{"formula": "Sc5ZrAu4 intermetallic", "sg": "#123", "case": "(110) facet, 9.3 Å thick film", "xc": "SevenNet-l3i5 (machine-learned potential)", "surface energy [J/m2]": 0.74}
{"formula": "PtNi6AgAl8 intermetallic", "sg": "#65", "case": "v_Ni^{×} (site 2 of 3), 32-atom simulation cell", "xc": "v2-sregTM", "density of states within about 0.4 eV of the Fermi level [states/eV per atom]": 0.359}
{"formula": "SrZn2Sn2 intermetallic", "sg": "#11", "case": "(010) facet, 6.8 Å thick film", "xc": "DFT (PBEsol)", "remark": "doubtful", "density of states within about 0.2 eV of the Fermi level [states/eV per atom]": 0.485}
{"formula": "V2WSi6 (vanadium tungsten silicide)", "sg": "#21", "case": "(001) facet, 19.1 Å thick film", "xc": "HSE06 hybrid DFT", "work function [eV]": 4.24}
{"formula": "SrNiSi2 (strontium nickel silicide)", "case": "(11-20)-cut slab, ≈10-Å-thick layer with the outermost Ni substituted by Pt, indices in the ordered crystal's lattice basis", "xc": "vdW-DF2", "work function [eV]": 3.25}
{"formula": "ZrGe2N4", "sg": "#160", "case": "Fe_Ge (3-fold site), sublattice concentration 1/8", "xc": "TPSS", "remark": "doubtful: it includes the strain energy of another functional's geometry", "substitution energy [eV]": 1.46}
{"formula": "Co3Pd intermetallic", "sg": "#194", "xc": "DFT (PBEsol)", "bulk modulus [GPa]": 224}
{"formula": "Sr3Sn12P2Se13", "sg": "#1", "case": "two solute atoms near each other", "xc": "DFT-LDA", "remark": "doubtful: it includes the strain energy of another functional's geometry", "interaction energy of the pair (negative for attraction) [eV]": -0.080}
{"formula": "TiZr2TaSe8 (titanium zirconium tantalum selenide)", "sg": "#12", "case": "v_Se^{×} (site 4 of 4), 24-atom simulation cell", "xc": "r2SCAN+D3(BJ)", "density of states within about 0.4 eV of the Fermi level [states/eV per atom]": 0.525}
{"formula": "TiNbO4 (titanium niobium oxide)", "sg": "#51", "case": "(100) facet, 3.9 Å thick film", "xc": "HSE06 hybrid DFT", "remark": "doubtful", "calculated band gap [eV]": 0.42}
{"formula": "YVO4", "sg": "I41/amd", "case": "Ce substituting for Y, 1 in 6", "xc": "HSE06 hybrid DFT", "calculated widest gap near the Fermi level [eV]": 3.460, "calculated gap between filled and empty levels [eV]": 0.981, "net spin moment of the cell [μB]": 1, "largest spin moment on one atom [μB]": 0.957, "experiment": "undoped YVO4 (I41/amd): optical gap 4.0 eV (absorption edge, approximate)"}
{"formula": "CdInGaGeN4", "sg": "#82", "xc": "BLYP+D3", "formation energy [eV/atom]": -0.33}
{"formula": "Mg5CdS6 (magnesium cadmium sulfide)", "case": "(010)-cut slab, ≈11-Å-thick layer, film plane {110} in the underlying cubic frame", "xc": "DFT (PBEsol)", "electron affinity [eV]": 3.50}
{"formula": "lutetium dodecaboride", "sg": "#225", "xc": "r2SCAN meta-GGA", "lattice constant a [Å]": 7.443, "density [g/cm³]": 4.908, "mean distance to the nearest neighbour [Å]": 1.784, "shortest distance between two atoms [Å]": 1.702, "experiment": "a = 7.461 Å (UB12 type, 78 K), density 4.866 g/cm³ (X-ray density)"}
{"formula": "ZrRhAs (zirconium rhodium arsenide)", "sg": "#189", "xc": "DFT (PBEsol)", "lattice constant a [Å]": 6.619, "lattice constant c [Å]": 3.845, "density [g/cm³]": 9.189, "mean distance to the nearest neighbour [Å]": 2.582, "shortest distance between two atoms [Å]": 2.504}
{"formula": "zirconium monosulfide", "sg": "#129", "case": "O_S, sublattice concentration 1/16", "xc": "HSE06 hybrid DFT", "density of states within about 0.4 eV of the Fermi level [states/eV per atom]": 0.492}
{"formula": "MgZrSb2 (magnesium zirconium antimonide)", "sg": "#164", "case": "Cu_Mg, sublattice concentration 1/9", "xc": "HSE06 hybrid DFT", "substitution energy [eV]": 1.19}
{"formula": "ScNbPd14 intermetallic", "sg": "#123", "case": "Cd_Pd (site 2 of 5), sublattice concentration 1/28", "xc": "HSE06 hybrid DFT", "substitution energy [eV]": -1.33}
{"formula": "TiAgIn", "sg": "C2/m", "case": "(100) surface, 14.3 Å film", "xc": "HSE12", "remark": "doubtful", "work function [eV]": 4.05}
{"formula": "HfTiPd4 intermetallic", "sg": "#65", "xc": "MACE-MPA-0 (machine-learned potential)", "transverse speed of sound in a polycrystal [km/s]": 1.931, "elastic Debye temperature [K]": 254.6}
{"formula": "MoNi14Ge (molybdenum nickel germanide)", "sg": "#123", "case": "v_Ni^{×} (site 1 of 5), 32-atom simulation cell, with respect to the elemental phases", "xc": "DFT (PBEsol)", "formation energy [eV]": 1.50}
{"formula": "Pb5Sn2Se7 (lead tin selenide)", "sg": "#2", "case": "Pb_Se^{×} (next to 4 Pb and 2 Sn), 28-atom simulation cell, with respect to the elemental phases", "xc": "optB88-vdW", "remark": "doubtful: it includes the strain energy of another functional's geometry", "formation energy [eV]": 3.05}
{"formula": "WNi3", "sg": "I4/mmm", "case": "(100) surface, 3.5 Å film", "xc": "optB86b-vdW", "remark": "doubtful: it includes the strain energy of another functional's geometry", "surface energy [J/m2]": 3.00}
{"formula": "In5AlPSb5", "sg": "#1", "case": "O_i^{×}, 36-atom simulation cell", "xc": "r2SCAN meta-GGA", "largest shift of a host atom [Å]": 0.615}